Calculated properties

LDA run on orthorhombic PbGe5 (space group No. 44) finished: volume per atom = 24.1 Å3/atom